Simulation summary

Au₅PS₄Cl₂ (space group Cm) / PBEsol (remark: doubtful) / me*: 0.44 m_e
α-elemental boron, +2.4% biaxial strain in (11-20), no Poisson relaxation / LDA / direction-averaged hole mass mh (harmonic mean): 0.312 m_e; vs measured: unstrained B (β-rhombohedral, R-3m): hole mass 1.8 m_e